Computed values

GFN1-xTB (tight binding) run on willemite-II silicon nitride (remark: doubtful) finished: hole conductivity effective mass (directional harmonic mean) = 2.251 m_0